Simulation summary

## [NbCl6]- in aqueous media, octahedral, singlet
ωB97M-V/SMD//B3LYP-D4 with no outer waters results
highest occupied orbital eigenvalue ε_H: -10.409 eV
energy of the lowest unoccupied molecular orbital (which may be diffuse): -1.902 eV
solvation free energy (continuum model): -160.6 kJ mol⁻¹
dipole moment (origin at the center of mass): 0.01 D

## [Zn(C2H4NO2)(H2O)4]⁺ cation in water, octahedral, singlet, ligand bound by 1 amine N and 1 carboxyl O; ligand, in any protonation state: glycinate
ωB97M-V/SMD//B3LYP-D4 with no outer waters results
highest occupied orbital eigenvalue ε_H: -9.954 eV
energy of the lowest unoccupied molecular orbital (which may be diffuse): 0.425 eV
solvation free energy (continuum model): -431.0 kJ mol⁻¹
dipole moment (origin at the center of mass): 19.62 D

## [In(C4H5O6)(H2O)5]²⁺ in aqueous solution, octahedral, singlet, ligand bound by 1 carboxyl O, protonated at alcohol O ×2 and carboxyl O; ligand, in any protonation state: L-tartrate
ωB97M-V/SMD//B3LYP-D4 with no outer waters results
highest occupied orbital eigenvalue ε_H: -10.346 eV
energy of the lowest unoccupied molecular orbital (which may be diffuse): -0.021 eV
solvation free energy (continuum model): -983.0 kJ mol⁻¹
dipole moment (origin at the center of mass): 21.06 D

## [Co(NH3)2(H2O)4]3+ (solvent: water), octahedral, singlet
ωB97M-V/SMD//B3LYP-D4 with no outer waters results
highest occupied orbital eigenvalue ε_H: -12.877 eV
energy of the lowest unoccupied molecular orbital (which may be diffuse): -1.021 eV
solvation free energy (continuum model): -1977.1 kJ mol⁻¹
dipole moment (origin at the center of mass): 3.41 D

## [RuF3(H2O)3]- in aqueous media, octahedral, singlet
ωB97M-V/SMD//B3LYP-D4 with no outer waters results
highest occupied orbital eigenvalue ε_H: -7.011 eV
energy of the lowest unoccupied molecular orbital (which may be diffuse): 0.745 eV
solvation free energy (continuum model): -390.9 kJ mol⁻¹
dipole moment (origin at the center of mass): 12.20 D

## [Cu(SO3)(H2O)3] in aqueous solution, square pyramidal, doublet, ligand bound by 2 O; ligand, in any protonation state: sulfite
ωB97M-V/SMD//B3LYP-D4 with no outer waters results
highest occupied orbital eigenvalue ε_H: -9.067 eV
energy of the lowest unoccupied molecular orbital (which may be diffuse): -0.619 eV
solvation free energy (continuum model): -233.8 kJ mol⁻¹
molecular dipole moment: 19.38 D

## aqueous [Zn(C2H3N4)(H2O)5]⁺, octahedral, singlet, ligand bound by 1 ring N; ligand, in any protonation state: 3-amino-1,2,4-triazole
ωB97M-V/SMD//B3LYP-D4 with no outer waters results
highest occupied orbital eigenvalue ε_H: -9.155 eV
energy of the lowest unoccupied molecular orbital (which may be diffuse): 0.432 eV
solvation free energy (continuum model): -345.1 kJ mol⁻¹
dipole moment (origin at the center of mass): 14.26 D

## aqueous S²⁻, singlet; ligand, in any protonation state: sulfide
ωB97M-V/SMD//B3LYP-D4 with no outer waters results
highest occupied orbital eigenvalue ε_H: -6.137 eV
energy of the lowest unoccupied molecular orbital (which may be diffuse): 2.014 eV
solvation free energy (continuum model): -923.0 kJ mol⁻¹